Calculated properties

## Be substituting for Al at the 180° domain wall on (10-10) in wurtzite AlN, IDB* zigzag inversion boundary, net charge -1 on the defect, defect density on the wall 1 per 93 Å²
r²SCAN+rVV10 results
distance from Be to its nearest bonded neighbor at the lowest-energy domain-wall site: 1.81 Å
Bader charge of Be at its most stable site at the domain wall: 1.73 e
shortest bond length of Be in the energetically favoured domain: 1.82 Å
Bader charge on Be in the energetically favored domain: 1.73 e